Computed values

With r2SCAN+rVV10, we obtain for a top Hf atom (originally bonded to 6 F; already out on the surface, 6.3 Å from its lattice site) carrying 4 CH3COO (the surface has 4 F fewer) on F-terminated m-HfO2(-111) (18.3 F nm⁻²) (in a rebuilt form of the surface, 1.31 nm² cell) (remark: crowded by its periodic images; includes a rearrangement of the surface; the surface has many rebuilt forms, and lower ones may exist; the surface is metastable, as it has a lower form) a Bader charge of the Hf atom of 2.87 e, a total Bader charge of the ligands of -2.65 e, an outward displacement of the Hf atom of 0.00 Å, a length of the Hf atom's shortest bond to the surface of 2.08 Å and a number of the Hf atom's remaining bonds to the surface of 2. With r2SCAN+rVV10, we obtain for a top Hf atom (originally bonded to 4 O and 3 Cl) carrying 3 NH2 (the surface has 3 Cl fewer) on chlorinated monoclinic HfO2(-111) surface at a Cl coverage of 9.2 nm⁻² (1.31 nm² cell) (remark: includes the strain of a crowded layer) a Bader charge of the Hf atom of 2.54 e, a total Bader charge of the ligands of -1.75 e, an outward displacement of the Hf atom of 2.35 Å, a length of the Hf atom's shortest bond to the surface of 2.31 Å and a number of the Hf atom's remaining bonds to the surface of 2.